crystal	symmetry	method	remark	net spin moment [Bohr magnetons per atom]
Fe4IrCuGe2	P-4m2	HISS	-	1.56
cobalt iron boride (Co2FeB2)	P4/mbm, no. 127	LAK	doubtful: it relaxed to a cell whose proportions differ from the given one's by over 8%	1.15